Simulation summary

crystal  space group  system  functional  remark  E − E(Cm ordering) [meV atom⁻¹]
PtPdSe3S  P-1, no. 2  P-1 order with 42% unlike pairs  DFT-LDA  doubtful: it includes the strain energy of another functional's geometry  4.682
Si2SSe3  C2/m, no. 12  C2/m order with 0% unlike pairs  r2SCAN+D3(BJ)  -  -0.182
HfZr3Si8  Pm, no. 6  -  PET-MAD-S 1.6 (machine-learned potential)  -  -0.286
Hf2NbVN4  P-1  P-1 order with 60% unlike pairs  HSE06 hybrid DFT  doubtful: it includes the strain energy of another functional's geometry  -3.336